Computed values

## Mg2Hf2Ti (I4/mmm)
PBEsol results
elastic constant C33: 104.6 GPa
elastic constant C44: 55.30 GPa
Poisson's ratio (Hill average): 0.248
longitudinal speed of sound in a polycrystal: 4.208 km/s
transverse speed of sound in a polycrystal: 2.435 km/s
elastic Debye temperature: 293.0 K

## LaAuAl (P-62m)
PBEsol results
elastic constant C33: 145.9 GPa
elastic constant C44: 49.51 GPa
Poisson's ratio (Hill average): 0.316
longitudinal speed of sound in a polycrystal: 3.794 km/s
transverse speed of sound in a polycrystal: 1.968 km/s
elastic Debye temperature: 232.2 K

## Zr5Co (P4/mmm, No. 123)
HSE06 results
elastic constant C33: 139.5 GPa
elastic constant C44: 53.95 GPa
Poisson's ratio (Hill average): 0.325
longitudinal speed of sound in a polycrystal: 4.877 km/s
transverse speed of sound in a polycrystal: 2.483 km/s
elastic Debye temperature: 301.9 K

## MgCdSTe (R3m, No. 160)
r2SCAN results
elastic constant C33: 80.14 GPa
elastic constant C44: 13.20 GPa
Poisson's ratio (Hill average): 0.341
longitudinal speed of sound in a polycrystal: 3.990 km/s
transverse speed of sound in a polycrystal: 1.961 km/s
elastic Debye temperature: 213.9 K

## Ti3Pt2Ga (P4/mmm, No. 123)
PBEsol results
elastic constant C33: 278.4 GPa
elastic constant C44: 119.8 GPa
Poisson's ratio (Hill average): 0.287
longitudinal speed of sound in a polycrystal: 5.181 km/s
transverse speed of sound in a polycrystal: 2.830 km/s
elastic Debye temperature: 380.8 K

## K2CdGeO4 (I-4, No. 82)
PBEsol results
elastic constant C33: 42.90 GPa
elastic constant C44: 26.33 GPa
Poisson's ratio (Hill average): 0.364
longitudinal speed of sound in a polycrystal: 4.136 km/s
transverse speed of sound in a polycrystal: 1.915 km/s
elastic Debye temperature: 252.0 K

## TaMoSi (P-62m, No. 189)
PBEsol results
elastic constant C33: 359.8 GPa
elastic constant C44: 153.2 GPa
Poisson's ratio (Hill average): 0.276
longitudinal speed of sound in a polycrystal: 6.099 km/s
transverse speed of sound in a polycrystal: 3.395 km/s
elastic Debye temperature: 456.1 K

## Sr2GaAl (R3m)
optB88-vdW results
elastic constant C33: 40.80 GPa
elastic constant C44: 7.39 GPa
Poisson's ratio (Hill average): 0.252
longitudinal speed of sound in a polycrystal: 3.798 km/s
transverse speed of sound in a polycrystal: 2.188 km/s
elastic Debye temperature: 220.8 K

## ordered Sn0.8Ge0.2Te (I4, No. 79)
PBEsol results
elastic constant C33: 112.3 GPa
elastic constant C44: 12.00 GPa
Poisson's ratio (Hill average): 0.240
longitudinal speed of sound in a polycrystal: 3.504 km/s
transverse speed of sound in a polycrystal: 2.048 km/s
elastic Debye temperature: 217.2 K
expt.: Sn0.8Ge0.2Te (alloy, NaCl type, Fm-3m): Debye temperature 130 K (powder, effective value for Sn atoms, cubic phase, p-type, Mössbauer recoilless fraction)

## Sr2ScAg3 (P4/mmm, No. 123)
PBEsol results
elastic constant C33: 77.03 GPa
elastic constant C44: 22.95 GPa
Drude plasma energy (mean over directions): 4.214 eV
Drude plasma energy (in the basal plane): 4.545 eV
Drude plasma energy (along c): 3.458 eV
resistivity times mean free path, ρλ (mean over directions): 13.24 10⁻¹⁶ Ω m²

## Zn4Ag4Ge (I4/mmm, No. 139)
PBEsol results
elastic constant C33: 114.7 GPa
elastic constant C44: 25.55 GPa
Poisson's ratio (Hill average): 0.403
longitudinal speed of sound in a polycrystal: 3.809 km/s
transverse speed of sound in a polycrystal: 1.539 km/s
elastic Debye temperature: 207.6 K

## HfPdSi (P-6m2, No. 187)
PBEsol results
elastic constant C33: 210.7 GPa
elastic constant C44: 89.36 GPa
highest zone-centre vibration of the computed cell: 355.4 cm⁻¹
Drude plasma energy (mean over directions): 4.649 eV
Drude plasma energy (in the basal plane): 3.799 eV
Drude plasma energy (along c): 5.997 eV

## Zr3MoPt2 (P4/mmm, No. 123)
PBEsol results
elastic constant C33: 245.6 GPa
elastic constant C44: 32.24 GPa
Drude plasma energy (mean over directions): 4.538 eV
Drude plasma energy (in the basal plane): 4.614 eV
Drude plasma energy (along c): 4.382 eV
resistivity times mean free path, ρλ (mean over directions): 10.89 10⁻¹⁶ Ω m²

## BeAgVO4 (I-4, No. 82)
PBEsol results
elastic constant C33: 102.7 GPa
elastic constant C44: 26.89 GPa
Poisson's ratio (Hill average): 0.335
longitudinal speed of sound in a polycrystal: 5.222 km/s
transverse speed of sound in a polycrystal: 2.599 km/s
elastic Debye temperature: 372.1 K

## Pt6InSi (P4/mmm, No. 123)
HSE06 results
elastic constant C33: 320.1 GPa
elastic constant C44: 83.36 GPa
Poisson's ratio (Hill average): 0.379
longitudinal speed of sound in a polycrystal: 4.232 km/s
transverse speed of sound in a polycrystal: 1.871 km/s
elastic Debye temperature: 253.6 K

## AgReO4 (I4_1/a, No. 88)
PBEsol results
elastic constant C33: 72.87 GPa
elastic constant C44: 8.40 GPa
Poisson's ratio (Hill average): 0.400
longitudinal speed of sound in a polycrystal: 2.916 km/s
transverse speed of sound in a polycrystal: 1.193 km/s
elastic Debye temperature: 169.0 K